{"formula": "KNaSe", "sg": "F-43m", "case": "As substituting for Se, 1 in 8", "xc": "PET-OMat-S (machine-learned potential)", "substitution energy [eV]": 2.84}
{"formula": "Ag5In3", "sg": "P-3m1, No. 164", "case": "point defect Pb_Ag (site 2 of 3), site fraction 1/20", "xc": "DFT (r2SCAN)", "remark": "doubtful", "substitution energy [eV]": 0.21}
{"formula": "zinc-blende gallium phosphide", "case": "point defect Si_Ga, site fraction 1/16", "xc": "PET-OMat-S (machine-learned potential)", "substitution energy [eV]": 0.69}
{"formula": "yttrium niobate (YNbO4)", "sg": "P2/c, No. 13", "case": "point defect Ca_Y, site fraction 1/4", "xc": "PET-OMat-S (machine-learned potential)", "substitution energy [eV]": 3.64}
{"formula": "MgZnSn2O6", "sg": "R3", "case": "Bi substituting for Zn, 1 in 4", "xc": "DFT-PBEsol", "substitution energy [eV]": 2.38}
{"formula": "SnSiGe2", "sg": "P-4m2, No. 115", "case": "point defect As_Ge, site fraction 1/16", "xc": "r2SCAN+SOC", "remark": "doubtful: it includes the strain energy of another functional's geometry", "substitution energy [eV]": 0.43}
{"formula": "HfO2", "sg": "P42/nmc", "case": "Nb substituting for Hf, 1 in 8", "xc": "DFT-PBEsol", "remark": "doubtful: it includes the strain energy of another functional's geometry", "substitution energy [eV]": 3.64}
{"formula": "1T-vanadium disulfide", "case": "point defect P_S, site fraction 1/18", "xc": "vdW-DF-cx", "remark": "doubtful: it includes the strain energy of another functional's geometry", "substitution energy [eV]": 1.52}